First-principles data

With r2SCAN+rVV10, we obtain for Y3Te4 (space group Pbam, No. 55) a mean Bader charge on yttrium atoms of 1.75 e and a mean Bader charge on tellurium atoms of -1.31 e.

Calculations on TaTi2Se6 (space group P-31m, No. 162) with r2SCAN+rVV10 yield an EFG Vzz (Ti) of -3.02 ×10²¹ V/m², a Ti-site field-gradient asymmetry parameter of 0.00, a magnitude of the Ti quadrupole coupling constant of 18.0 MHz, a highest zero-field quadrupole resonance frequency of the Ti nuclei of 3.86 MHz, an EFG Vzz (Ta) of -13.4 ×10²¹ V/m² and a Ta-site field-gradient asymmetry parameter of 0.00.

Calculations on Li2Nb2OsIrGa2 (space group P-4m2) with r²SCAN yield a density of states at the Fermi level of 0.56 per eV per atom.

With r²SCAN, we obtain for AuAg2SiS4 (space group I-42m, No. 121) a bulk modulus B of 69 GPa.